Computed values

Within rev-vdW-DF2, EtOH adsorbed on Ir(111), with a quarter layer of O in fcc hollows (2×2) (coverage 0.98 per nm², intact) is found to have a shortest adsorbate–surface O–Ir distance of 2.24 Å.